Simulation summary

Within r2SCAN+rVV10, pilsenite (Bi4Te3) (temperature: 300 K) (remark: Its ground state's k-mesh showed a gap that its calculated bands lack, so these runs had an insulator's smearing and k-points, and their numbers may be far off) is found to have a median velocity of phonons carrying heat along the best-conducting direction of 0.90 km/s and a κ-weighted median phonon lifetime for transport along the most conductive direction of 15 ps.
Within r²SCAN, 6H-perovskite Ba3TiIr2O9 is found to have a 298 K rms displacement ⟨u_c²⟩^(1/2) of oxygen atoms of 0.082 Å and an O RMS displacement ⊥ c at 298 K of 0.083 Å.
Within HSE06, hole transport in rock-salt ErBi is found to have a thermopower at 300 K for a doping level of 1e+18 cm⁻³ of -5 uV/K, a thermopower at 300 K for a doping level of 1e+19 cm⁻³ of -5 uV/K, a thermopower at 300 K for a doping level of 1e+20 cm⁻³ of -5 uV/K and a thermopower at 300 K for a doping level of 1e+21 cm⁻³ of 5 uV/K.
YSiO (R-3m, no. 166) was studied in r²SCAN, where its one-dimensional rms displacement of Y atoms at 298 K equals 0.067 Å, its one-dimensional rms displacement of Si atoms at 298 K equals 0.074 Å and its one-dimensional rms displacement of O atoms at 298 K equals 0.077 Å.
Sb(SeO3)F (P2_1/m, no. 11) was studied in HSE06, where its ion-clamped dielectric constant equals 3.50, its optical index n equals 1.87, its optical birefringence equals 0.323, its reflectivity below the band gap equals 0.092 and its high-frequency polarizability α_∞ equals 10.6 Å³ per formula unit.
Within r²SCAN, SnB5O7F3 (Cmc2_1, no. 36) (remark: without LO-TO splitting) is found to have a highest Γ-point phonon frequency of 1477 1/cm.
Within r²SCAN, Ca2BeSi2O7 (P-421m) is found to have a Kurtz–Perry effective second-harmonic generation coefficient d_KP of 0.08 pm/V, a maximum SHG coefficient d for parallel pump and harmonic polarizations of 0.11 pm/V and a Miller's delta of 0.013 pm/V.
Within r2SCAN + spin-orbit coupling, FeGeSe (P2_1/c, no. 14) (remark: The undoped crystal's own electrons and holes change the coefficient by 10 μV/K or more up to 10²⁰ per cm³ at 600 K and up to 10²⁰ at 900 K, and the second set's often at heavier doping and lower temperature too. Those values, of which some even have their sign reversed, hang on the gap, and on giving electrons and holes the same relaxation time. r2SCAN usually makes a gap too narrow) is found to have a thermoelectric power of the undoped crystal at 300 K of -306 uV/K, a thermoelectric power of the undoped crystal at 600 K of -202 uV/K and a thermoelectric power of the undoped crystal at 900 K of -146 uV/K.
In3ZrF7 (P1, no. 1) was studied in r2SCAN+rVV10 and r2SCAN, where its phonon frequency ω of the mode with the highest Raman intensity equals 53 1/cm, its integrated intensity of the strongest Raman line as a percentage of the total equals 30, its differential Raman cross section per unit volume of the strongest line equals 660 ×10⁻⁹ per cm per sr, its spectrally integrated Raman efficiency (all bands) equals 2200 ×10⁻⁹ per cm per sr and its average ion-clamped dielectric constant equals 4.08.
Within r²SCAN, Na3TlO2 (Pnma, no. 62) (remark: without LO-TO splitting) is found to have a highest Γ-point phonon frequency of 451 1/cm.
Within r2SCAN+rVV10, Ni2In-type Rb2S (P6_3/mmc, no. 194) (remark: has imaginary modes) is found to have a most imaginary phonon frequency of -30 1/cm, a maximum phonon frequency of 236 1/cm and a frequency of the highest longitudinal optical (LO) mode at the Γ point of 236 1/cm.
Within r²SCAN, AgMnCr4Se8 (F-43m, no. 216) is found to have a one-dimensional rms displacement of Ag atoms at 0 K of 0.044 Å, a one-dimensional rms displacement of Mn atoms at 0 K of 0.047 Å, a one-dimensional rms displacement of Cr atoms at 0 K of 0.044 Å and a one-dimensional rms displacement of Se atoms at 0 K of 0.042 Å.
Ca2TiSnSi2O10 (P-1, no. 2) (temperature: 300 K) was studied in r²SCAN, where its lattice heat conductivity equals 2.8 W m⁻¹ K⁻¹, its isotope-pure lattice thermal conductivity (LTC) equals 2.8 W m⁻¹ K⁻¹, its lattice thermal conductivity at a grain size of 100 nm equals 2.4 W m⁻¹ K⁻¹, its lattice thermal diffusivity α_L equals 1.2 mm²/s, its heat capacity at constant volume (C_v) equals 2.44 MJ/(m³ K) and its heat-capacity-weighted anharmonic linewidth (% of frequency) equals 4.1.
Within HSE06 + spin-orbit coupling, hole transport in CuScHfS4 (Imma, no. 74) is found to have a maximum S²σ/τ at 300 K of 11 ×10¹⁰ W/(m K² s), a maximum S²σ/τ at 600 K of 31 ×10¹⁰ W/(m K² s) and a maximum S²σ/τ at 900 K of 53 ×10¹⁰ W/(m K² s).
Within r2SCAN+U, BaMn3(PO4)3 (Imma, no. 74) is found to have a convex hull distance ΔE_hull of 0.0 meV atom⁻¹ and a calculated density of 3.98 g/cc.
Within r²SCAN, ZnTeO4 (C2/c, no. 15) (temperature: 300 K) is found to have a phonon frequency at 50% of cumulative κ_lat (grain size 100 nm) of 72 1/cm and a phonon frequency at 90% of cumulative κ_lat (grain size 100 nm) of 231 1/cm.